## tetragonal LaAgOSe [P4/nmm], uniaxial strain ∥ [001]: -1%
hybrid DFT (HSE06) results
computed band gap: 2.17 eV

## YTa3Al8 [R3m]
DFT-LDA results
computed band gap: 0.00 eV

## monoclinic CrCoNi3 [Cm]
DFT (r2SCAN) results
computed band gap: 0.00 eV

## rhombohedral Al2PSb [R3m], external pressure of 4 GPa
B1WC results
computed band gap: 0.93 eV